Simulation summary

crystal & system & functional & remark & log10 of the desorption rate constant in s⁻¹ (200 °C) & log10 of the desorption rate constant in s⁻¹ (300 °C) & log10 of the desorption rate constant in s⁻¹ (400 °C) \\
\hline
Al(iPr-amd)(CH3)2 adsorbed on Al-terminated Ni2Al3(10-11) & iPr-amd: N,N'-diisopropylacetamidinate & detailed balance with unit sticking on rev-vdW-DF2 & this method missed its lab check on binding energies; some starts fell apart, so it may be short-lived & 3.7 & 6.8 & 9.0 \\